{"formula": "RbAgF3", "sg": "I4/mcm", "case": "O substituting for F (site 2 of 2), 16.7% O", "xc": "LDA", "near-Fermi-level density of states (DOS, window half-width ≈ 0.4 eV) [states/eV per atom]": 0.380}
{"formula": "In2Se", "sg": "C2/m", "xc": "vdW-DF-C09", "near-Fermi-level density of states (DOS, window half-width ≈ 0.4 eV) [states/eV per atom]": 0.186}
{"formula": "Al₇CaNi₅", "sg": "C2", "case": "Si incorporated on the Al sublattice (next to 6 Al and 4 Ni), 1 in 14", "xc": "HSE06", "near-Fermi-level density of states (DOS, window half-width ≈ 0.4 eV) [states/eV per atom]": 0.319}
{"formula": "Mo₃NbSSe₇", "sg": "P3m1", "xc": "r2SCAN+rVV10", "near-Fermi-level density of states (DOS, window half-width ≈ 0.4 eV) [states/eV per atom]": 0.207}
{"formula": "Hf₂N₆Sc₃Zr", "sg": "C2/m", "xc": "SOGGA11", "near-Fermi-level density of states (DOS, window half-width ≈ 0.4 eV) [states/eV per atom]": 0.228}
{"formula": "V7Zn", "sg": "R-3m", "xc": "r2SCAN+D3(BJ)-ATM", "near-Fermi-level density of states (DOS, window half-width ≈ 0.4 eV) [states/eV per atom]": 1.117}
{"formula": "BiCoO₃", "sg": "Pnma", "case": "neutral Bi antisite on the Co site, 40-atom cell", "xc": "r²SCAN", "near-Fermi-level density of states (DOS, window half-width ≈ 0.4 eV) [states/eV per atom]": 0.201, "spin polarization near the Fermi level [%]": -42.06, "total spin moment ms of the cell [μB]": 7.999, "highest spin magnetic moment among all atomic sites [μB]": 2.634}
{"formula": "CRu₂YZn₂", "sg": "P4/mmm", "case": "neutral missing Y atom, 24-atom cell", "xc": "HSE12s", "near-Fermi-level density of states (DOS, window half-width ≈ 0.4 eV) [states/eV per atom]": 0.346}